Relaxed structures from a DFT study of As on N's site next to Ca on Ga's site in GaN (P63mc)

They can include metastable forms, forms that only their symmetry keeps from distorting, and reference structures, such as a clean host or a free molecule. Many lattices were held, and may come from another functional. Learned potentials proposed many of the starting structures, and made any amorphous part.

A supercell with the defect (1 As, 1 Ca, 77 Ga and 77 N atoms, charge +2, net moment 1 μB), relaxed in HSE06:
156
Lattice="11.1438 -2.7574 5.1846 -1.592 -8.2721 10.3692 6.3679 -5.5148 -10.3692" pbc="T T T"
N 7.96 -6.434 -8.414
Ga 6.364 -7.338 -7.775
N 12.75 -7.355 -5.844
N 6.362 -7.299 -5.82
N 9.571 -7.296 -5.833
N 4.74 -4.549 -5.813
Ga 6.344 -9.123 -5.188
Ga 9.599 -9.1 -5.175
Ga 4.764 -6.415 -5.184
Ga 7.968 -6.416 -5.188
Ga 11.173 -6.424 -5.231
N 11.157 -6.429 -3.265
N 6.371 -9.182 -3.232
N 9.56 -9.179 -3.225
N 12.732 -9.201 -3.235
N 15.912 -9.178 -3.212
N 4.782 -6.436 -3.229
N 7.974 -6.424 -3.227
N 3.175 -3.696 -3.222
N 6.368 -3.676 -3.223
Ga 4.779 -10.099 -2.585
Ga 7.956 -10.098 -2.597
Ga 11.146 -10.104 -2.585
Ga 14.329 -10.109 -2.586
Ga 12.731 -7.371 -2.586
Ga 6.379 -7.344 -2.592
Ga 9.567 -7.334 -2.59
Ga 15.9 -7.341 -2.59
Ga 4.779 -4.612 -2.591
Ga 7.977 -4.593 -2.61
N 6.36 -12.85 -0.565
N 11.124 -10.156 -0.638
N 4.778 -10.104 -0.625
N 7.95 -10.128 -0.65
N 14.349 -10.134 -0.639
N 12.718 -7.534 -0.632
N 3.204 -7.359 -0.626
N 9.548 -7.38 -0.633
N 6.389 -7.343 -0.636
N 4.793 -4.605 -0.638
N 8.011 -4.592 -0.644
N 3.215 -1.859 -0.566
Ga 7.957 -11.95 0.025
Ga 11.134 -11.971 0.006
Ga 14.34 -11.952 0.004
Ga 4.763 -11.935 0.03
Ga 12.744 -9.312 0.015
Ga 3.186 -9.193 0.006
Ga 6.373 -9.185 -0.009
Ga 9.537 -9.233 -0.01
Ga 14.233 -6.527 0.012
Ga 4.793 -6.443 0.006
Ga 7.979 -6.444 0.018
Ga 3.206 -3.696 0.037
Ga 6.359 -3.683 0.003
Ga 1.58 -0.93 0
Ga 11.16 -6.707 0.146
N 6.371 -9.186 1.946
N 9.55 -9.2 1.936
N 1.625 -6.394 1.948
N 6.386 -3.685 1.946
N 9.571 -14.702 1.963
N 7.961 -11.953 1.966
N 11.151 -11.957 1.954
N 14.336 -11.952 1.953
N 4.762 -11.944 1.974
N 3.159 -9.204 1.997
N 12.754 -9.218 1.961
N 4.782 -6.435 1.966
N 7.967 -6.439 1.965
N 3.211 -3.661 1.967
N 9.56 -3.685 1.979
N 11.137 -6.507 2.052
Ga 6.358 -12.873 2.581
Ga 9.557 -12.867 2.586
Ga 12.753 -12.873 2.576
Ga 4.784 -10.11 2.557
Ga 7.966 -10.112 2.567
Ga 11.148 -10.106 2.568
Ga 14.343 -10.126 2.603
Ga 6.371 -7.354 2.589
Ga 9.528 -7.387 2.638
Ga 12.747 -7.401 2.644
Ga 3.18 -7.346 2.574
Ga 4.786 -4.589 2.591
Ga 7.954 -4.614 2.619
Ga 11.146 -4.638 2.636
Ga 1.602 -4.549 2.566
Ga 3.19 -1.821 2.584
Ga 6.382 -1.844 2.582
N 6.354 -12.857 4.536
N 12.76 -12.875 4.521
N 9.564 -12.847 4.538
N 4.891 -10.135 4.52
N 8.013 -10.105 4.515
N 11.172 -10.065 4.504
N 4.786 -4.557 4.543
N 1.632 -4.403 4.516
N 14.338 -15.629 4.554
N 9.543 -7.355 4.571
N 3.174 -7.323 4.566
N 6.367 -7.346 4.552
N 12.756 -7.347 4.578
N 7.964 -4.593 4.556
N 11.121 -4.613 4.589
Ga 7.946 -11.935 5.12
Ga 11.182 -11.9 5.069
Ga 1.603 -6.15 5.125
Ga 12.741 -14.713 5.163
Ga 4.77 -11.97 5.195
Ga 6.502 -9.178 5.184
Ga 9.589 -9.187 5.181
Ga 12.763 -9.184 5.186
Ga 4.821 -6.351 5.191
Ga 7.972 -6.423 5.204
Ga 11.141 -6.44 5.203
Ga 6.389 -3.66 5.191
Ga 9.553 -3.676 5.209
Ga 3.733 -8.972 5.305
Ca 1.126 -8.595 5.667
N 11.179 -11.85 6.981
N 12.719 -14.725 7.107
N 7.933 -11.914 7.082
N 3.165 -9.191 7.109
N 6.362 -9.185 7.133
N 9.543 -9.172 7.12
N 1.567 -6.447 7.101
N 4.769 -6.436 7.135
N 7.957 -6.429 7.146
N 11.139 -6.422 7.15
Ga 9.578 -12.794 7.447
Ga 12.653 -12.877 7.668
Ga 4.797 -10.132 7.806
Ga 7.978 -10.094 7.761
Ga 11.158 -10.049 7.757
Ga 3.175 -7.309 7.806
Ga 6.373 -7.341 7.78
Ga 9.555 -7.344 7.788
Ga 1.564 -10.197 7.904
Ga -0.058 -7.33 7.891
N 12.094 -13.129 9.526
N 11.205 -9.841 9.644
As 10.246 -12.859 9.729
N 4.791 -10.113 9.736
N 7.984 -10.076 9.721
N 3.171 -7.369 9.733
N 6.367 -7.345 9.728
N 9.551 -7.317 9.737
Ga 3.198 -9.194 10.396
Ga 6.367 -9.155 10.371
Ga 9.603 -9.156 10.37
Ga 7.782 -11.787 10.479
N 6.383 -9.202 12.313
N 9.552 -9.182 12.333
N 11.134 -11.966 12.595
Ga 7.975 -10.093 12.987
